Calculated properties

Compound  Space group  System  Functional  Density of states within about 0.2 eV of the Fermi energy [states/eV per atom]
AlAg2Pd2  I4/mmm  -  MS0  0.257
Y2RhPd  Fm-3m  (110) surface, 9.7 Å film  DFT-HSE06  0.486